DFT results

At the GW (G₀W₀@r2SCAN) level, Sc2Se3 (space group Fddd) (start: r²SCAN) shows a calculated bandgap energy of 1.9 eV. As measured, it has a band gap of 2.13 eV.